At the r2SCAN meta-GGA level, neutral v_{Zn} (site 4 of 5) in Cd3Zn5S5Se3 (Cm) (32-atom simulation cell) (remark: doubtful) shows a total spin moment per cell of 0.211 μ_B and a maximum spin magnetic moment on a single atom of 0.114 μ_B.